{"formula": "wurtzite AlN", "sg": "P63mc", "case": "Li on Al's site next to Mg on Al's site, charge 0, spin 3/2, about Cs symmetry, nucleus: Li with 4 N at 1.97 to 2.12 Å, part of the defect, 1.97 Å from the atom with the most spin", "xc": "HSE06", "principal ⁷Li hyperfine value (smallest in size) [MHz]": -1.80, "principal ⁷Li hyperfine value (middle in size) [MHz]": 2.35, "principal ⁷Li hyperfine value (largest in size) [MHz]": 3.09}